compound; space group; case; theory; result
GaZn2Nb; P4/mmm; -; PBEsol+DMFT; "largest lasting magnetic moment of any d shell in the paramagnetic regime 0.063 μB; maximum equal-time d-shell moment 1.726 μB"
CoAgRu; P2/m; -; PBEsol+DMFT; "largest lasting magnetic moment of any d shell in the paramagnetic regime 1.518 μB; maximum equal-time d-shell moment 1.839 μB; m*/m_band 3.100"
cubic pyrochlore calcium pyroniobate; -; yttrium substituting for calcium, 1 out of 8; PBEsol+DMFT; "largest lasting magnetic moment of any d shell in the paramagnetic regime 0.208 μB; maximum equal-time d-shell moment 1.368 μB"
Pt7Ni2; P-31m; -; PBEsol+DMFT; "largest lasting magnetic moment of any d shell in the paramagnetic regime 0.555 μB; maximum equal-time d-shell moment 1.065 μB"
Pd3TiCa2Sb4; P-4m2; neutral antisite calcium on the antimony sublattice (site 3 of 3), 30-atom supercell; PBEsol+DMFT; "largest lasting magnetic moment of any d shell in the paramagnetic regime 1.311 μB; maximum equal-time d-shell moment 2.004 μB"
Cu2NiCo; P-6m2; zinc substituting for cobalt, dopant: Zn, 12.5%; PBEsol+DMFT; "largest lasting magnetic moment of any d shell in the paramagnetic regime 1.057 μB; maximum equal-time d-shell moment 1.656 μB"
Li2MnSiO4; Pmn21; -; PBEsol+DMFT; "largest lasting magnetic moment of any d shell in the paramagnetic regime 4.841 μB; maximum equal-time d-shell moment 4.857 μB"
Pt6NbAl8; Cm; close pair; PBEsol+DMFT; "largest lasting magnetic moment of any d shell in the paramagnetic regime 0.351 μB; maximum equal-time d-shell moment 1.731 μB"